formula & method & valence offset (film less substrate) [eV] & conduction offset (film less substrate) [eV] \\
\hline
tetragonal SrHCl(001)/cubic BaSnO$_{3}$(100) interface & r2SCAN+rVV10 with HSE06 band edges & -0.182 & 2.27 \\